TlInS2-III (P63/mmc) / r2SCAN+rVV10 / lattice thermal conductivity along a at 300 K by the Boltzmann equation in r2SCAN: 1.83 W/(m K) / lattice thermal conductivity along b at 300 K by the Boltzmann equation in r2SCAN: 1.83 W/(m K) / lattice thermal conductivity along c at 300 K by the Boltzmann equation in r2SCAN: 1.30 W/(m K) / free path beyond which half of the heat is carried at 300 K by the Boltzmann equation in r2SCAN: 7.9 nm / mean lattice thermal conductivity with one isotope of each element at 300 K by the Boltzmann equation in r2SCAN: 1.66 W/(m K) / share of the heat-carrying phonons' scattering that is by four-phonon collisions at 300 K by the Boltzmann equation in r2SCAN: 14.0 %
Zn2Si2BiAs3 (C2) / r2SCAN / lattice thermal conductivity along a at 300 K by the Boltzmann equation in r2SCAN: 9.66 W/(m K) / lattice thermal conductivity along b at 300 K by the Boltzmann equation in r2SCAN: 9.44 W/(m K) / lattice thermal conductivity along c at 300 K by the Boltzmann equation in r2SCAN: 11.12 W/(m K) / free path beyond which half of the heat is carried at 300 K by the Boltzmann equation in r2SCAN: 211.6 nm / mean lattice thermal conductivity with one isotope of each element at 300 K by the Boltzmann equation in r2SCAN: 10.35 W/(m K) / share of the heat-carrying phonons' scattering that is by four-phonon collisions at 300 K by the Boltzmann equation in r2SCAN: 9.1 %